Simulation summary

When a Ga atom (bonded to 4 O at 1.81 to 1.90 Å) in amorphous InGaZnO4 of low density (4.75 g/cm³) (defect-free, quenched sample 5) is calculated with r2SCAN with semicore states (remark: such values missed their lab check; a learned potential made the glass), the quadrupole coupling C_Q of ⁷¹Ga is 20.1 MHz.